Computed values

## Nb6Ru7 (space group R-3m)
HISS results
near-Fermi-level density of states (DOS, window half-width ≈ 0.4 eV): 0.908 states/eV per atom

## Co3Rh2NiAl6 (space group Immm)
DFT (PBEsol) results
atomic volume: 12.0 Å³/atom

## Na2TlAs (space group P21/m)
DFT (PBEsol) results
bulk modulus: 21 GPa

## W2Mo4C5Si (space group P3m1), gallium dopant on a silicon site (Ga_Si), on 1 of 4 sublattice sites
HSE06 hybrid DFT results
near-Fermi-level density of states (DOS, window half-width ≈ 0.4 eV): 0.264 states/eV per atom

## Nb2Pt9Al (space group P4/mmm), neutral platinum-site vacancy (V_Pt) (site 3 of 4), 24-site supercell
r2SCAN meta-GGA results
average outward relaxation of the first-neighbor shell around the defect: -0.036 Å
greatest distance moved by any host atom: 0.065 Å

## zinc-blende InP, arsenic dopant on an indium site (As_In), on 1 of 16 sublattice sites
HSE06 hybrid DFT results
computed largest gap near EF: 0.943 eV
computed HOMO-LUMO gap: 0.943 eV
experimental value: undoped InP (F-43m): band gap 1.41 eV

## Cu3In (space group I4/mmm)
mBEEF results
near-Fermi-level density of states (DOS, window half-width ≈ 0.2 eV): 0.264 states/eV per atom
Fermi-surface average of vF: 12.86 10⁵ m/s

## LaAgCuGe2 (space group I-4m2)
DFT-LDA results
near-Fermi-level density of states (DOS, window half-width ≈ 0.2 eV): 0.263 states/eV per atom

## ordered Ge2.5Si4.5C (space group Pmm2)
r2SCAN meta-GGA results
near-Fermi-level density of states (DOS, window half-width ≈ 0.4 eV): 0.032 states/eV per atom

## MgCe2Ni2 (space group P4/mbm)
DFT (PBEsol) results
computed VBM–CBM gap: 0.00 eV

## Ta5Pd (space group Cmmm), (100) slab, slab thickness = 6.9 Å
r2SCAN meta-GGA results
surface energy γ: 2.44 J m-2

## NbWSiC3 (space group P3m1), neutral Nb-on-Si antisite, 24-atom cell, from the pure elements
r2SCAN-L results
remark: doubtful: it includes the strain energy of another functional's geometry
ΔEf: -0.01 eV

## Sr6N2OF3 (space group C2/m)
r2SCAN meta-GGA results
remark: doubtful: it includes the strain energy of another functional's geometry
formation energy: -2.30 eV per atom

## NiAu6Cu5 (space group Immm), (001) slab, slab thickness = 11.9 Å
HSE06 hybrid DFT results
remark: doubtful: it includes the strain energy of another functional's geometry
surface energy γ: 1.14 J m-2

## RhNiCuZn (space group F-43m), (110) slab, slab thickness = 4.1 Å
r2SCAN+rVV10 results
net magnetization: 0.27 Bohr magnetons per atom

## ordered Ba0.5Sr0.5AgSn6 (space group I4/mmm)
PET-MAD-S 1.6 (machine-learned potential) results
atomic volume: 30.0 Å³/atom

## MgGd3O (space group R-3m), zinc dopant on a magnesium site (Zn_Mg), on 1 of 6 sublattice sites
MACE-MPA-0 (machine-learned potential) results
substitutional energy: -0.29 eV

## Zr5In3, slab model of the (110) surface, thickness ≈ 8 Å, indexed as {101} in the underlying tetragonal cell, Sn substituted for the outermost In
r2SCAN meta-GGA results
computed VBM–CBM gap: 0.00 eV

## RhPt3 (space group I4/mmm), gold dopant on a rhodium site (Au_Rh), on 1 of 8 sublattice sites
DFT (PBEsol) results
substitutional energy: 0.46 eV

## Zr2MoGe6 (space group C222)
r2SCAN meta-GGA results
formation energy: -0.37 eV per atom

## LaAu7Zn5 (space group C2), neutral Au vacancy (next to 6 Au, 2 La and 4 Zn), 26-atom cell, from the pure elements
N12 results
remark: doubtful: it includes the strain energy of another functional's geometry
ΔEf: 1.09 eV

## Sr2YCu3O6 (space group P4/mmm), (101) slab, slab thickness = 3.6 Å
r2SCAN meta-GGA results
mean nearest-neighbour distance: 1.981 Å
film thickness (nucleus to nucleus): 2.442 Å
minimum atomic pair distance r_min: 1.740 Å

## La2GaAl4Si (space group Amm2)
HSE06 hybrid DFT results
atomic volume: 21.4 Å³/atom

## CaAuAl2 (space group Cmcm), (001) slab, slab thickness = 14.0 Å
HSE06 hybrid DFT results
near-Fermi-level density of states (DOS, window half-width ≈ 0.2 eV): 0.469 states/eV per atom